AlB3N2Sb2 [Pmm2]; rVV10; near-Fermi-level density of states (DOS, window half-width ≈ 0.2 eV) 0.317 states/eV per atom
Cs2YTa2O8 [P4/mmm]; PBE (remark: doubtful); near-Fermi-level density of states (DOS, window half-width ≈ 0.4 eV) 0.381 states/eV per atom
cubic double perovskite barium yttrium niobate, -4.5% [111] uniaxial strain, lateral dimensions fixed; MACE-MPA-0 (machine-learned potential); wavenumber of the lowest-lying optical phonon at the Brillouin zone centre (negative if imaginary) -116.0 cm-1
ordered GaP0.5As0.5 [P-4m2], (100) plane strained biaxially by +1%; PBEsol (remark: doubtful); static k value 14.4
La2FeScO6 [R-3], +1.5% [0001] uniaxial strain; WC; largest atomic spin magnetic moment 3.919 μB
potassium chlorostannate [Fm-3m]; LDA (remark: doubtful); hole conductivity effective mass (directional harmonic mean) 1.100 m_0
ordered LaTa0.5Nb0.5O4 [P2]; vdW-DF2; hole conductivity effective mass (directional harmonic mean) 1.991 m_0
Si3P4 [P31c]; RPBE+D3; hole conductivity effective mass (directional harmonic mean) 1.641 m_0